Computed values

1. amorphous In-Ga-Zn-O (In:Ga:Zn = 4:2:3), In atom (bonded to 6 O at 2.10 to 2.39 Å), defect-free, quenched sample 1: LAK on r²SCAN geometries (remark: such values missed their lab check, which had only other elements; a learned potential made the glass) C_Q(¹¹⁵In) -222 MHz
2. gas-phase dissociative ionization e⁻ + AuCl(PMe3) → AuCl + PMe3⁺ + 2 e⁻: PBE0-D3(BJ)//ωB97X-D3(BJ) (remark: not checked against measurements) 0 K thermochemical limit for the reaction 10.76 eV
3. hydroxylated monoclinic ZrO2(-111), with 4.5 bridging OH per nm², reaction [C4H9S]* + Ru(tmm)(CO)3 → [C4H9S]Ru(tmm)(CO)2* + CO (Ru(tmm)(CO)3 = tricarbonyl(trimethylenemethane)ruthenium) at a full inhibitor layer of butanethiol (bound by BuSH + OH* → C4H9S* + H2O; 3.0 per nm²), less one molecule per cell,, 1.33 nm² cell: r²SCAN+rVV10 (remark: an unconfirmed saddle) reacting Ru···S separation at the transition state 3.13 Å, reacting Ru···C separation at the transition state 2.51 Å
4. CaPdSi (space group P21/c), r2SCAN structure, axes b < a < c: PBEsol average Fermi velocity 4.37 ×10⁵ m/s
5. CsCl-type YTl (space group Pm3̄m), r2SCAN structure: HSE06 areal ballistic conductance for transport normal to the (001) plane 0.402 ×10¹⁵ S/m², areal ballistic conductance for transport normal to the (110) plane 0.424 ×10¹⁵ S/m², areal ballistic conductance for transport normal to the (111) plane 0.421 ×10¹⁵ S/m²
6. amorphous InGaZnO4, Zn atom (bonded to 4 O; to 5 O without the defect; 2.92 Å from the defect) at interstitial H (charge +1; as a hydroxyl; nearest metals Zn at 2.4 Å, Zn at 2.5 Å, Zn at 2.6 Å, In at 2.7 Å and Zn at 2.9 Å): r2SCAN (remark: not checked against measurements; a learned potential made the glass; includes a lasting rearrangement of the glass; without the cell's charged background, about 0.2 eV higher per unit of positive charge; with the core hole its sign may differ) initial-state ΔBE(Zn 1s) vs. the Zn mean in the defect-free film 0.50 eV, initial-state Zn 1s core-level binding energy shift relative to the same atom in the defect-free structure 0.23 eV
7. purple plague (AuAl₂): RPBE (remark: not checked against measurements) AFS (sum of spin-up and spin-down) 29.6 Å⁻², average Fermi velocity 12.0 ×10⁵ m/s, N(EF) 0.310 states/(eV atom)
8. zinc blende Al₀.₈₃Sc₀.₁₇N with O on 12.5% of the anion sites and compensating vacancies on 4.17% of the cation sites, stress-free, one quasi-random Al38Sc8N42O6 cell: HSE06 on r²SCAN+rVV10 geometries (remark: not checked against measurements) energy referenced to the wurtzite polymorph 75.0 meV per formula unit
9. single gas-phase pair of neutral W and Pb atoms, lowest electronic state found, positive if the Pb end is positive: scalar-relativistic r²SCAN dipole moment with the atoms 1.6 Å apart 0.06 D, dipole moment with the atoms 1.8 Å apart -1.29 D, dipole moment with the atoms 2 Å apart -1.55 D, dipole moment with the atoms 2.2 Å apart -1.69 D, dipole moment with the atoms 2.4 Å apart -1.43 D, dipole moment with the atoms 2.6 Å apart -1.37 D
10. Cl/Si(001)-(2×1) with one subsurface P atom under the active site, reaction H(g) + Cl* → HCl(g) (abstraction by a radical) at a surface Si atom, 2.36 nm² cell: transition-state theory on HSE06-D3(BJ)//r²SCAN+rVV10 (remark: r2SCAN+rVV10 missed its lab check on barriers; its electronic state is in doubt) common logarithm of the barrier-crossing frequency per free site, in s⁻¹, from the gas at 1 Torr and 400 °C 3.3, common logarithm of the barrier-crossing frequency per free site, in s⁻¹, from the gas at 1 Torr and 600 °C 3.9, common logarithm of the barrier-crossing frequency per free site, in s⁻¹, from the gas at 1 Torr and 800 °C 4.4, common logarithm of the barrier-crossing frequency per free site, in s⁻¹, from the gas at 1 Torr and 1000 °C 4.6
11. 6-atom Cu nanocluster on β-Si₃N₄(101̄0) whose surface holds 4.5 NH₂ and 4.5 NH per nm², unreacted with the surface: rev-vdW-DF2 (remark: the same calculation in r2SCAN+rVV10 missed its lab check; may include a change of the surface itself) energy of the heaped or upright form less the flat-lying form -0.18 eV
12. gaseous Ge(SH), name: (sulfanyl)germanium: ωB97M-V//ωB97X-D3(BJ) (remark: not checked against measurements) vertical IE 7.33 eV, ionization energy (adiabatic) 7.26 eV, electron affinity (vertical) 0.74 eV, EA_ad 0.92 eV, anion vertical detachment energy 1.04 eV
13. HCO₃⁻(aq), singlet, protonated at O; ligand, in any protonation state: carbonate: B3LYP-D4/C-PCM with no outer waters r(O–H) for the most positive H 0.972 Å, zero-point energy (ZPE) 67.7 kJ/mol
14. single gas-phase pair of neutral V and La atoms, lowest electronic state found, spin-unrestricted: scalar-relativistic r²SCAN (remark: spin-contaminated, so the true ground state's may differ) number of spin-up minus spin-down electrons with the atoms 0.8 Å apart 0.00, number of spin-up minus spin-down electrons with the atoms 1.3 Å apart 0.00, number of spin-up minus spin-down electrons with the atoms 1.4 Å apart 0.00, number of spin-up minus spin-down electrons with the atoms 1.5 Å apart 0.00, number of spin-up minus spin-down electrons with the atoms 1.6 Å apart 0.00, number of spin-up minus spin-down electrons with the atoms 1.8 Å apart 0.00
15. Mg-Ti co-doped wurtzite Al₀.₆₇Sc₀.₃₃N with 4.17% Mg and 4.17% Ti on the cation sites, stress-free, one quasi-random Al28Sc16Ti2Mg2N48 cell, single domain: PBEsol (remark: not checked against measurements) stiffness matrix element C11 285 GPa, stiffness matrix element C12 149 GPa, stiffness matrix element C13 133 GPa, stiffness matrix element C33 161 GPa, stiffness matrix element C44 96 GPa
16. gas-phase reaction between ScCl₃ and CH₃ yielding ScCl₂ and CH₃Cl by abstraction: ωB97X-D3(BJ) doublet TS entropy relative to isolated reactants (T = 298 K, p = 1 bar) -119.3 J/(mol K), zero-point energy of the doublet transition state relative to the separated reactants 12.5 kJ/mol
17. corundum (Al₂O₃), As at the O position (AsO), charge +5, As relaxed off the site, like an interstitial beside a vacancy, no free-carrier scattering, averaged over directions: HSE06 (partly with r²SCAN force constants) + T-matrix and Boltzmann transport (remark: the same calculation in r2SCAN missed its lab check on dopants that give free carriers; the defect's scattering is probably a little low; rough, as an atom is too loosely held to be harmonic) defect concentration at which κ_latt(300 K) is 10% below its defect-free value 8e+18 cm⁻³, defect concentration at which κ_latt(300 K) is 50% below its defect-free value 1.1e+20 cm⁻³
18. gas-phase dissociation BCl2(acac) → BCl2 + acac, acac: acetylacetonato: B2GP-PLYP-D3(BJ)//ωB97X-D3(BJ) (remark: not checked against measurements) BDE at 0 K 5.78 eV
19. bare Co(0001), reaction Mo(MeCp)(CO)2(NO) → Mo(MeCp)(CO)2* + NO* (Mo(MeCp)(CO)2(NO) = dicarbonyl(methylcyclopentadienyl)(nitrosyl)molybdenum), 0.84 nm² cell, gas at 10 Pa: transition-state theory on rev-vdW-DF2//r²SCAN+rVV10 (remark: this method missed its lab check on sticking probabilities; a higher saddle may lie on the way; other bonds change too; the product can fall back, so it assumes a further step that takes 1 s; with estimated vibrations) log10 of net reaction events per site per second at 150 °C, disregarding competing reactions 3.1, log10 of net reaction events per site per second at 250 °C, disregarding competing reactions 2.7, log10 of net reaction events per site per second at 350 °C, disregarding competing reactions 2.4, log10 of net reaction events per site per second at 450 °C, disregarding competing reactions 2.2
20. SiH2SiH2 adsorbed on Mo/Si-terminated tetragonal MoSi2(110): rev-vdW-DF2 (remark: this method missed its lab check) formation energy relative to SiH₄(g) and H₂(g) -1.89 eV
21. Ru(0001) with 1 ML of H in fcc sites, surface Ru atom (bonded to 2 H and 9 Ru; level with the adsorbate-free surface's top heavy atom; one of 3 alike) beside reacted Ta(NMe2)5 (turned into C10H31N5Ta (with H from the slab, with no bond to the surface)), coverage 0.99 per nm²: r²SCAN+rVV10 (remark: other products may be lower) shortest Ru-H bond distance 1.88 Å, longest Ru-H bond distance 1.89 Å, Ru-Ru bond length (min) 2.59 Å, longest Ru–Ru bond length 2.71 Å
22. amorphous In-Ga-Zn-O (In:Ga:Zn = 2:2:1), O atom (bonded to 1 In and 3 Ga; 3.74 Å from the defect) at interstitial H (charge +1; as a hydroxyl; nearest metals Ga at 2.3 Å, Ga at 2.5 Å, Ga at 2.5 Å, In at 2.6 Å and Zn at 3.0 Å): r2SCAN (remark: not checked against measurements; a learned potential made the glass; without the cell's charged background, about 0.2 eV higher per unit of positive charge; with the core hole its sign may differ) initial-state ΔBE(O 1s) vs. the O mean in the defect-free film 0.21 eV, initial-state O 1s core-level binding energy shift relative to the same atom in the defect-free structure 0.08 eV
23. gas-phase reaction Hf(CH3)2Cp2 + Si(NH2)4 → Hf(NHSi(NH2)3)(CH3)Cp2 + CH4, second reactant: a molecular model of an amino group; surface modeled: silicon nitride: PBE0-D3(BJ)//ωB97X-D3(BJ) (remark: not checked against measurements) enthalpy of activation at 298 K (singlet pathway, from separated reactants) 52.6 kJ/mol
24. TiSi₂ (space group Fddd), Al substituting for Ti at the (001) stacking fault, with a shift of 1/4[110], axes b < a < c: RPBE on r²SCAN geometries (remark: not checked against measurements) segregation energy at the site closest to the fault plane (negative = bound) -0.175 eV
25. oxygen vacancy in 1:3:2 amorphous In-Ga-Zn oxide (In:Ga:Zn cation ratio), 168-atom sample no. 7: HISS (remark: a learned potential made the glass; not checked against measurements) +2/0 transition level depth below the conduction band edge, from the global-minimum site of each charge state 0.75 eV
26. freestanding HfO₂ thin film with (111) surfaces and 5 cation layers derived from the cubic P4̄3m structure, at -1.5% biaxial strain, bare, held to its symmetry: r²SCAN+rVV10 (remark: not checked against measurements; keeps its phase only while its symmetry is held) surface stress f along the 7.05 Å cell axis (f > 0 for tension) 5.79 N/m, surface stress σs perpendicular to the 7.05 Å cell vector (negative if compressive) 5.78 N/m, magnitude of the surface stress fxy (x along the 7.05 Å cell edge) 0.01 N/m
27. otherwise H-covered 4H-SiC(000-1) with bilayer steps, reaction SiCl3CH3(g) → SiCl2CH3* + Cl* (dissociative adsorption) at two neighbouring atoms of a step's edge (bare Si and bare Si), 2.62 nm² cell: r²SCAN+rVV10 (remark: not checked against measurements; a structure isn't fully relaxed; its electronic state is in doubt) reactant adsorption energy (negative if bound) -0.42 eV, product energy referenced to the separated reactants -2.80 eV
28. Si(001)-2×1 with all other surface sites capped by H, band of the Ge-H stretch of GeH bonded to Ge and two Si (one mode per cell) at the reacting site after the step H2O(g) → OH* + H* (at the two atoms of one dimer (bare Ge and bare Ge)), 2.4 nm² cell: r²SCAN+rVV10 (remark: the product may have lower forms) mean bond length ⟨r⟩ of the stretching bonds 1.538 Å, Cartesian force constant of the bonded pair projected onto the bond axis 15.2 eV/Å²
29. polar orthorhombic (Pca21) ZrO₂ with Ti on 18.8% of the cation sites, stress-free, one quasi-random Zr26Ti6O64 cell: PBEsol εr^S (static, mean) 34.4, κ along the long axis a (static, fixed strain) 26.5, static relative permittivity εr along the b axis at constant strain 38.9, static dielectric constant parallel to the polarization axis c at constant strain 37.6
30. rhombohedral Bi₂Te₃ (space group R3̄m), B interstitial (Bᵢ), with the pure elements as reservoirs: rev-vdW-DF2 with HSE06 band edges (remark: a lower state may be missing; not checked against measurements) defect formation energy E^f for a mid-gap Fermi level 2.27 eV, defect charge state q (EF at midgap) 3 e
31. V_O near the a-Al₂O₃/a-InGaZnO₄ interface, 0.7 Å into the amorphous InGaZnO4 from interface 2, total charge +2, reaction: H in the O vacancy + H on a nearby anion → the vacancy + H2: r²SCAN + harmonic transition-state theory (remark: one path at one site in one model; may include a change elsewhere in the stack; only H's modes are counted, with one too many at the saddle; no tunnelling; not checked against measurements) factor by which the forward reaction is faster with hydrogen than with deuterium at 125 °C 2.2, factor by which the forward reaction is faster with hydrogen than with deuterium at 400 °C 1.4, reverse H/D kinetic isotope effect at 125 °C 1.6, reverse H/D kinetic isotope effect at 400 °C 1.4
32. reaction Ta(CH3O)N* → TaN* + CH3O* on N-terminated ε-TaN(10-11): RPBE//rev-vdW-DF2 (remark: this method puts whole depositions too far uphill) reaction energy with each species adsorbed separately 0.46 eV